CHCHC on Ni/Si-terminated NiSi(111) was studied in rev-vdW-DF2, where its shortest bond from adsorbate C to surface Si equals 1.85 Å, its shortest bond from adsorbate C to surface Ni equals 2.11 Å, its longest C-C bond length within the adsorbate equals 1.47 Å and its longest C-H bond length within the adsorbate equals 1.10 Å.
Within vdW-DF2, CF3 adsorbate on a clean CoSi2(111) substrate ending in a Si/Co/Si trilayer (intact molecule, surface coverage 0.91 nm^-2) (remark: at best metastable, as a reacted form is lower in r2SCAN+rVV10) is found to have a shortest bond from adsorbate C to surface Si of 1.99 Å.
CHCHCHCHCH on Si-terminated hexagonal MoSi2(10-11) was studied in rev-vdW-DF2, where its shortest bond from adsorbate C to surface Si equals 1.87 Å, its shortest bond from adsorbate C to surface Mo equals 2.37 Å and its longest C-C bond length within the adsorbate equals 1.47 Å.